diamond cubic Si, substitutional selenium impurity complexed with a substitutional tellurium impurity, N↑ − N↓ equivalent to 0 μB at q = +2 and 1 μB at q = +1
functional: HISS
remark: such barriers missed their lab check, and real ones can be far lower
electron capture barrier from Marcus theory (initial charge state +2): 0.88 eV

CH3OH* → CH3* + OH* on CH2CHCH2-precovered Ru(0001) (2.9 CH2CHCH2/nm²), cell cross-section 1.02 nm^2
functional: rev-vdW-DF2
remark: this method missed its lab check on clean surfaces' barriers; the program warned about an electronic state; a lower path, on which other bonds change too, may exist
forward activation barrier from the adsorbed reactant: 1.63 eV
reverse activation energy relative to the separately adsorbed products: 2.56 eV
transition-state energy relative to the gas-phase reactant: 1.07 eV

cubic Al2Pt in Fm-3m, cubic, substitutional lithium impurity at the aluminum site, rich limits from the elemental reference phases or the onset of spontaneous vacancy formation, neglecting secondary compound phases
functional: optB86b-vdW on r2SCAN geometries
remark: not checked against measurements
dissolution energy of Li from bulk Li (Pt-rich): -0.55 eV
dissolution energy of Li from bulk Li (Al-rich): 0.77 eV

alpha-Al2O3 in R-3c, rhombohedral, substitutional lanthanum impurity at the aluminum site, charge-state-specific ground-state geometry
functional: HSE06
remark: the supercell may bias an open shell's anisotropy; not checked against measurements
biaxial strain coefficient of the formation energy ((001) plane, tensile strain positive) in charge state +2, Fermi energy at the valence-band maximum: -388 meV/%
strain derivative of the defect formation energy for uniaxial stress along [100] (tensile strain positive), charge state +2, E_F at the VBM, minimum over defect orientations: -158 meV/%
maximum strain derivative of the defect formation energy over orientations, uniaxial tension along [100], charge state +2, Fermi level at the VBM: -101 meV/%